Computed values

- tetragonal Mn3AgN (space group P-4m2, tetragonal): GGA-PBE magnetization M 0.00 μB/atom
- orthorhombic SbB3N4 (space group Pmm2, orthorhombic): PBE+D3(BJ) crystal density 3.332 g/cm^3, nearest-neighbor distance averaged over all atoms 1.481 Å, a 2.638 Å, b-axis lattice constant 6.462 Å, cell length c 6.145 Å, average of the 3 shortest interatomic distances from the Sb site 2.233 Å
- ilmenite CdSnO3: PBEsol+D3 V/N 13.1 Å3/atom
- Ba2Bi2O5 (space group P21/c), -1.2% biaxial strain in the (001) plane: r²SCAN reciprocal of the direction-averaged inverse hole effective mass 1.419 m₀, energy relative to the unstrained structure 2.233 meV per atom, direction-averaged in-plane stress σ_ip (positive for tension) -1.416 GPa
- ZnSnGe2O4 (space group I4mm): DFT-LDA (remark: without LO-TO splitting) ω_max(Γ) 564 cm-1
- PbCu2 (space group I4/mmm): r2SCAN+D3(BJ) (remark: doubtful: it includes the strain energy of another functional's geometry) formation energy 0.32 eV per atom
- NaLi5Bi2 (space group P3m1), on the lattice of NaLi5Sb2: GGA-PBEsol C33 66.39 GPa, C44 13.58 GPa, Poisson's ratio (Voigt–Reuss–Hill average) 0.226, polycrystalline longitudinal elastic wave velocity v_l 3.553 km/s, v_t (polycrystal) 2.114 km/s, θ_D from elastic constants 252.7 K
- tetragonal NaAuRe2O8 (space group I-4, tetragonal): SevenNet-l3i5 (machine-learned potential) (remark: without LO-TO splitting) ω_max(Γ) 932 cm-1
- trigonal ordered Ge0.5Si2Sn0.5C2 (space group P3m1, trigonal), ε_biax = -0.8% in the (11-20) plane: GFN1-xTB (tight binding) V/N 13.3 Å3/atom
- tetragonal ordered In0.75Ga0.25P (space group P-4m2, tetragonal), ε_biax = +0.8% in the (001) plane: GGA-PBE relative change in the (001) interplanar spacing -0.804 %
- rhombohedral Co2NiCu2 (space group R3m, rhombohedral), ε_biax = -1.5% in the (0001) plane: EAM (force field) energy relative to the unstrained structure 5.478 meV per atom, direction-averaged in-plane stress σ_ip (positive for tension) -5.360 GPa
- MoV2 (space group Fd-3m): r²SCAN V/N 14.2 Å3/atom